DFT results

We ran DFT (LDA) on a substitutional S impurity at the Cl site (site 2 of 3) in rhombohedral AgCl (silver monochloride) in R3m (site fraction 1/12) (remark: doubtful: the moment doesn't fit the electron count, so bands are partly filled on this k-mesh) and found that its total magnetization of the cell is 0.510 Bohr magnetons and its highest spin moment of any atom is 0.178 Bohr magnetons.